First-principles data

| Compound | Space group | Theory | Calculated least direct gap [eV] | Calculated band gap with spin-orbit coupling [eV] | Calculated least direct gap with spin-orbit coupling [eV] |
|---|---|---|---|---|---|
| K4ZrTe4 | P42/nmc | HSE06 | 2.93 | 2.85 | 2.85 |